| Compound | Symmetry | Case | Method | Remark | Result |
|---|---|---|---|---|---|
| RhSeSO8 | Cm | at 8 GPa | r2SCAN+D3(BJ) | - | theoretical E_g 0.00 eV |
| FePd2Ni | P2/m | at 4 GPa | MN15-L | - | total magnetic moment per atom 1.15 Bohr magnetons per atom |
| trigonal Hf4Se5Te5Ti | P3m1, #156 | - | rev-vdW-DF2 | - | cell volume per atom 26.7 A^3/atom |
| hexagonal Au2Ta | P6/mmm, #191 | - | MACE-MPA-0 (machine-learned potential) | without LO-TO splitting | highest phonon wavenumber at q = 0 (without LO–TO splitting) 179 cm⁻¹ |
| monoclinic CuHgTe3Tl | Cm, #8 | - | DFT (LDA) | - | bulk modulus B_0 48 GPa |
| monoclinic C3ClN | P21/m, #11 | at a pressure of 3 GPa | HSE06+BSE | - | exciton binding energy (lowest direct state) 2.086 eV; index of refraction at 589 nm (excitons included) 2.078 |
| trigonal NbSSe7W3 | P3m1, #156 | at a pressure of 1.5 GPa | r2SCAN+D3(BJ) | - | a-axis lattice constant 3.303 Å; unit-cell parameter c 25.30 Å; calculated density 8.540 g/cm3; nearest-neighbor distance averaged over all atoms 2.520 Å; shortest bond length from Nb to its first coordination sphere 2.561 Å; first-shell Nb bond distance (max.) 2.562 Å |
| tetragonal ILa2O4Yb | P4/mmm, #123 | - | DFT (r2SCAN) | doubtful: two programs disagree under PBEsol | average DOS within approximately ±0.2 eV of the Fermi level 0.629 states/eV per atom |
| cubic Cu7Zn | Fm-3m, #225 | - | OFR2 | - | formation enthalpy -0.03 eV/atom |
| orthorhombic Ag2Al8Ni2RuW3 | Fmmm, #69 | - | MACE-MPA-0 (machine-learned potential) | - | lowest zone-center optical phonon frequency (negative if imaginary) 41.55 cm⁻¹ |
| cubic AuLi2Sb | F-43m, #216 | [110] axis strained uniaxially by +1.5% | DFT (PBEsol) | - | calculated density 7.982 g/cm3; nearest-neighbor distance averaged over all atoms 2.813 Å; shortest bond length from Au to its first coordination sphere 2.811 Å; first-shell Au bond distance (max.) 2.834 Å; average Poisson strain -0.526 % |
| triclinic As2Cu3Na3S6Se2 | P1, #1 | with the lattice vectors of Na3Cu3P2Se2S6 | optB88-vdW | - | theoretical E_g 0.90 eV |